First-principles data

crystal  symmetry  system  theory  remark  isotropic part of the ⁵¹V A tensor [MHz]  ⁵¹V anisotropic hyperfine coupling constant b (A_∥ = A_iso + 2b) [MHz]
zinc-blende GaAs  F-43m  vanadium (V, which isn't a vacancy) on Ga's site, charge -1, spin 3/2, about C3v symmetry, nucleus: V with 4 As at 2.50 to 2.51 Å, part of the defect and with the most spin  DD-PBE0 on HSE06 geometries  transition-metal guests' couplings missed their lab check; the orbital term is left out, and may be large  -43.9  10.1
4H-SiC  -  vanadium incorporated on the Si sublattice paired with a Si antisite on the C site, 4H polytype, charge 0, spin 1/2, on the quasi-cubic site of C and the quasi-cubic site of Si, about C1 symmetry, nucleus: V with 4 C at 1.90 to 2.40 Å and 2 Si at 2.28 to 2.61 Å, part of the defect and with the most spin  DD-PBE0 on HSE06 geometries  transition-metal guests' couplings missed their lab check; the orbital term is left out, and may be large  -54.3  -79.7